Calculated properties

r2SCAN meta-GGA run on CaAg2Cu9 (C2/m) finished: a = 8.572 Å, unit cell dimension b = 4.949 Å, c = 8.426 Å
r2SCAN+rVV10 run on 1T-SnSe2 (P-3m1), Pd substituting for Sn, 1 in 9 finished: a = 3.809 Å, c = 6.202 Å, avg. dopant–NN distance (6 neighbors) = 2.543 Å, volume change per atom = -1.565 %
r2SCAN meta-GGA run on L12 CrPt3 (Pm-3m), Li substituting for Cr, 1 in 8 finished: a = 3.889 Å, avg. dopant–NN distance (12 neighbors) = 2.748 Å, volume change per atom = -0.380 %
r2SCAN meta-GGA run on tetragonal ordered Ga0.2Al0.8P0.8As0.2 (I-4, tetragonal), Si_P defect, sublattice concentration 1/16 finished: a = 8.739 Å, c = 5.521 Å, avg. dopant–NN distance (4 neighbors) = 2.413 Å, volume change per atom = 0.669 %
DFT (PBEsol) run on tetragonal CuMn5S8 (I-4m2, tetragonal), Cd_Mn defect (4-fold site), sublattice concentration 1/10 finished: a = 6.816 Å, c = 9.626 Å, avg. dopant–NN distance (4 neighbors) = 2.402 Å, volume change per atom = 3.059 %
r2SCAN meta-GGA run on hexagonal Zr4SnC2As (P-6m2, hexagonal) finished: a = 3.431 Å, c = 13.60 Å
HSE06 hybrid DFT run on ZnCN2 (C2), Ge substituting for N, 1 in 16 finished: a = 9.197 Å, c = 5.399 Å, mean nearest-neighbor distance d_NN of the dopant site = 1.874 Å, volume change per atom = 6.044 %
DFT (PBEsol) run on tetragonal MnPt4Co5 (P4/m, tetragonal) finished: a = 5.882 Å, c = 3.657 Å, volumetric mass density = 14.83 g/cc, average nearest-neighbor distance = 2.591 Å, mean nearest-neighbour (NN) distance of cobalt for a coordination number of 12 = 2.616 Å
HSE06+D3 run on Bi2S2Te (R-3m) finished: a = 4.138 Å, c = 29.41 Å, volumetric mass density = 6.965 g/cc, average nearest-neighbor distance = 2.829 Å, average spacing between adjacent layers = 9.803 Å
DFT (PBEsol) run on orthorhombic Ba2Pd3Ga4Sn (C222, orthorhombic) finished: a = 6.283 Å, unit cell dimension b = 6.327 Å, c = 10.84 Å
r2SCAN meta-GGA run on rhombohedral Sc8C3O (R-3m, rhombohedral), Ti_Sc defect (next to 3 C), sublattice concentration 1/16 finished: a = 6.547 Å, c = 16.15 Å, avg. dopant–NN distance (3 neighbors) = 2.113 Å, volume change per atom = -1.891 %
r2SCAN+D3(BJ) run on monoclinic SnPt4S10 (C2/m, monoclinic) finished: a = 21.38 Å, unit cell dimension b = 3.569 Å, c = 8.219 Å
DFT (PBEsol) run on tetragonal Mn2IrCo2PtAl2 (P-4m2, tetragonal), Ni_Co defect (site 1 of 2), sublattice concentration 1/8 finished: a = 4.154 Å, c = 5.889 Å, avg. dopant–NN distance (8 neighbors) = 2.548 Å, volume change per atom = 0.387 %
rVV10 run on orthorhombic ordered TiCl1.5I1.5 (Amm2, orthorhombic) finished: a = 6.021 Å, unit cell dimension b = 11.66 Å, c = 6.925 Å
r2SCAN meta-GGA run on hexagonal Ti2Sn (P63/mmc, hexagonal), Sb_Sn defect, doped with 25% antimony finished: a = 4.733 Å, c = 5.604 Å, avg. dopant–NN distance (11 neighbors) = 2.923 Å, volume change per atom = -0.143 %
r2SCAN meta-GGA run on hexagonal Ca3ZnAl3Sn2 (P-62m, hexagonal) finished: a = 7.319 Å, c = 4.505 Å, volumetric mass density = 4.004 g/cc, average nearest-neighbor distance = 2.887 Å, minimum interatomic distance = 2.801 Å
r2SCAN meta-GGA run on YAlGe (I4/mmm), Hf substituting for Y, 1 in 10 finished: a = 4.099 Å, c = 14.27 Å, avg. dopant–NN distance (9 neighbors) = 2.907 Å, volume change per atom = -1.532 %
r2SCAN meta-GGA run on MoSi2-type Ti2Pd, Bi_Ti defect, doped with 10% bismuth finished: a = 3.125 Å, c = 10.14 Å, avg. dopant–NN distance (14 neighbors) = 3.034 Å, volume change per atom = 3.632 %
HSE06 hybrid DFT run on tetragonal K4RhO5 (I4, tetragonal), Pd_Rh defect, sublattice concentration 1/4 finished: a = 8.120 Å, c = 5.425 Å, avg. dopant–NN distance (5 neighbors) = 1.916 Å, volume change per atom = 0.635 %
r2SCAN meta-GGA run on tetragonal Mn2Pd3 (I4/mmm, tetragonal) (remark: not the ground state) finished: a = 3.064 Å, c = 16.01 Å, volumetric mass density = 9.482 g/cc, average nearest-neighbor distance = 2.642 Å, minimum interatomic distance = 2.626 Å
r2SCAN meta-GGA run on antiperovskite Y3SnC, In_Sn defect, sublattice concentration 1/8 finished: a = 4.890 Å, avg. dopant–NN distance (12 neighbors) = 3.453 Å, volume change per atom = 0.170 %
r2SCAN meta-GGA run on Nb2CSe2, atomically thin sheet finished: a = 3.335 Å, thickness between the outermost atoms = 5.889 Å
r2SCAN meta-GGA run on monoclinic La4BiAsSe2 (P2/m, monoclinic), Pb_Bi defect, doped with 16.7% lead finished: a = 7.642 Å, unit cell dimension b = 4.445 Å, c = 7.730 Å, avg. dopant–NN distance (6 neighbors) = 3.173 Å, volume change per atom = 0.045 %
DFT (PBEsol) run on trigonal MgY2S3 (P-3m1, trigonal) finished: a = 3.782 Å, c = 9.460 Å, volumetric mass density = 4.227 g/cc, average nearest-neighbor distance = 2.639 Å, minimum interatomic distance = 2.619 Å
DFT (PBEsol) run on Y3Pt2AuZn3, (10-10) film, about 13 Å thick finished: a = 3.797 Å, unit cell dimension b = 7.262 Å, average nearest-neighbor distance = 2.728 Å, thickness between the outermost atoms = 11.08 Å
DFT (PBEsol) run on URuGa (P-62m) finished: a = 6.685 Å, c = 4.063 Å, volumetric mass density = 12.95 g/cc, average nearest-neighbor distance = 2.669 Å, minimum interatomic distance = 2.574 Å [expt.: a = 7.076 Å (Fe2P type)]
r2SCAN+rVV10 run on 1T-TiS2, Mo_Ti defect, sublattice concentration 1/9 finished: a = 3.396 Å, c = 5.759 Å, avg. dopant–NN distance (6 neighbors) = 2.439 Å, volume change per atom = -0.537 %
r2SCAN meta-GGA run on Ti3TaC2 (P63/mmc) finished: a = 3.025 Å, c = 19.64 Å
r2SCAN meta-GGA run on rhombohedral ordered In0.25Ga0.75P0.75As0.25 (R3m, rhombohedral), Se_As defect, sublattice concentration 1/4 finished: a = 3.972 Å, c = 39.29 Å, avg. dopant–NN distance (4 neighbors) = 2.631 Å, volume change per atom = 0.807 %
r2SCAN meta-GGA run on orthorhombic La2Ni3AlGe4 (C222, orthorhombic) finished: a = 5.893 Å, unit cell dimension b = 5.894 Å, c = 10.18 Å
DFT (PBEsol) run on MgZrSn, (001) surface slab, thickness: approx. 8 Å, indexing: ordered cell finished: a = 4.095 Å, average nearest-neighbor distance = 2.897 Å, thickness between the outermost atoms = 5.367 Å
r2SCAN meta-GGA run on TiNb2Ga4 (I4/mmm), Hf substituting for Ti, 1 in 4 finished: a = 6.502 Å, c = 5.530 Å, avg. dopant–NN distance (4 neighbors) = 2.826 Å, volume change per atom = 0.393 %